Computed values

Formula; Symmetry; Case; experiment; Theory; Remark; Result
rhombohedral GeBi₂Te₄; R3̄m, rhombohedral; nanosheet, 2 layers thick; bulk GeBi2Te4 (R-3m): band gap 0.2 eV (0 K); LDA; -; calculated band gap 0.57 eV
trigonal Hf₂ZrS₅Se; P3m1, trigonal; -; -; PBE; -; "calculated width of the largest electronic gap close to E_F 0.498 eV; calculated E_gap (HOMO-LUMO) 0.498 eV"
cubic Rb₂SbCl₆; Fm3̄m, cubic; (111) face, 5.8 Å thick film; -; optB88-vdW; -; near-Fermi-level density of states (DOS, window half-width ≈ 0.2 eV) 0.401 states/eV per atom
beta-Sn₃N₄; -; (0001) face, 6.9 Å thick film; -; r2SCAN; -; surface energy γ 1.78 J/m²
hexagonal Li₃Sb; P6₃/mmc, hexagonal; Cd(Li) center (9-fold site), sublattice concentration 1/18; -; WC; -; calculated E_gap (HOMO-LUMO) 0.000 eV
orthorhombic ordered Sc₀.₅Al₀.₅N; Pmm2, orthorhombic; -; -; LDA; doubtful: it includes the strain energy of another functional's geometry; E_form -1.84 eV/atom
monoclinic NaLiCoAlO₄; Cm, monoclinic; -; -; PBE+U; doubtful: it includes the strain energy of another functional's geometry; enthalpy of mixing ΔH_mix from the C2/m end members Na₂CoAlO₄ and Li₂CoAlO₄ 21.45 meV per atom
trigonal HfTa₂C₃; P3̄m1, trigonal; (101̄0) face, 8.3 Å thick film; -; PBEsol; -; work function φ 4.54 eV
Al2GaAs3; Imm2; (010) surface, 6.1 Å film; -; r2SCAN; -; ionization potential (IP) 5.43 eV
Sb2STe2; -; neutral Sb vacancy (6-fold site) in a sheet, 35-atom cell; -; PBEsol; -; "geometric thickness (center to center of the outermost atoms) 7.235 Å; average nearest-neighbor outward relaxation at the defect site -0.309 Å; maximum atomic displacement in the host lattice 0.518 Å"
rhombohedral CdCl₂; R3̄m, rhombohedral; -; formation enthalpy -391.5 kJ/mol (298 K); LDA; -; E_form -1.25 eV/atom
orthorhombic ordered NiSi₀.₅Ge₀.₅; Pmc2₁, orthorhombic; (010) face, 17.3 Å thick film; -; RPBE; doubtful: it includes the strain energy of another functional's geometry; surface energy γ 1.71 J/m²